Calculated properties

## Sb2SSeTe, neutral Se antisite on the Sb site (next to 3 S and 3 Se) in a sheet, simulation box of 35 atoms
PBE results
remark: doubtful
conduction band minimum below the vacuum level: 5.29 eV

## HfSeTe (P3m1), two-dimensional crystal, layer count 4
r2SCAN results
density of states within about 0.2 eV of the Fermi energy: 0.144 states/eV per atom

## D019 Zr3Al (0001) surface, 5.0 Å thick
AM05 results
density of states within about 0.2 eV of the Fermi energy: 1.850 states/eV per atom

## Hf2TiS3Se3 (Cm), sheet, 1 layer
vdW-DF results
calculated E_g (direct): 0.363 eV